Computed values

compound & space group & system & theory & remark & result \\
\hline
Cu1 Sn4 & No. 68 & -1% biaxial strain in the (001) plane & DFT (PBE) & - & lattice constant a 6.386 Å; lattice constant b 11.78 Å; lattice constant c 6.435 Å; density 7.387 g/cm³; mean distance to the nearest neighbour 2.791 Å; shortest distance from Sn to its first shell of neighbours 2.791 Å \\
ordered WSe$_{1.5}$Te$_{0.5}$ & - & freestanding sheet, +2.25% uniaxial strain in its plane, at right angles to a shortest lattice vector & DFT (PBEsol) & doubtful & electron affinity 4.0 eV \\